First-principles data

At the HISS level, Bi on Si's site next to interstitial F in diamond cubic Si in Fd-3m (net spin 0 μB at charge +2 and 1 μB at charge +1) (remark: one charge is never the lowest (negative U); the pair isn't bound at some charges; from an extrapolated curve; such values missed their lab check) shows a relaxation energy in charge state +1, from the equilibrium geometry of charge state +2 of 0.10 eV and a S_HR in charge state +1, from the geometry of charge state +2 of 6.6.

According to PBEsol on HSE06 geometries, an O vacancy with added 2 H (charge +4; 0.4 Å into the amorphous SiO2 from the interface; nearest its centre are O at 0.6 Å, H at 1.2 Å and Si at 1.2 Å) in a stack of o-phase Hf0.5Zr0.5O2(100) on an amorphous SiO2 layer (remark: atoms' shifts narrowly missed their lab check; one small model of the interface; the alloy is an ordered stand-in; the passivant doesn't stay bonded at the defect) has a defect-induced initial-state O 1s core-level shift for one atom 4.7 Å from the defect center of 0.82 eV, a defect-induced initial-state Si 2p core-level shift for one atom 4.7 Å from the defect center of 0.94 eV, a defect-induced initial-state Si 2p core-level shift for one atom 5.4 Å from the defect center of 0.76 eV, a defect-induced initial-state Hf 4f core-level shift for one atom 5.5 Å from the defect center of 0.90 eV, a defect-induced initial-state O 1s core-level shift for one atom 5.5 Å from the defect center of 0.88 eV and a defect-induced initial-state O 1s core-level shift for one atom 6.0 Å from the defect center of 0.77 eV.

At the r2SCAN molecular dynamics level, the recoil ejection of AlF from the surface of initially bare Al(100), then modified (added F: 9.4 per nm²) (kick along the outward normal to the group AlF as a whole, which has 4 Al-F bonds to the surface and whose Al lies 2.09 Å below the highest atom, 1.27 nm² cell at 0 K) (remark: this method missed its lab check on differences between elements' cohesive energies; may be off, as the trajectory didn't conserve energy well; the threshold for a recoil of one of its atoms alone could be quite different) shows a recoil ejection threshold for Al leaving as AlF2 of 10.4 eV.

According to r2SCAN, the Mo_Ni substitution at the CSL Σ9 (221)[1-10] symmetric tilt boundary in NiAl (CsCl structure) (A = 0.74 nm² per solute) (remark: not checked against measurements; the cut leaves faces that lie above the crystal's plain ones) has a Rice-Wang change in work of separation per solute atom, solute at its most stable site on either fracture surface (negative if embrittling) of 0.34 eV, a change in the Griffith work of interfacial separation due to the solute (most stable site on either fracture surface) of 0.07 J/m^2 and a ΔE_seg,surf vs substitutional site in bulk NiAl, most stable site on either fracture surface, negative if bound of -0.17 eV.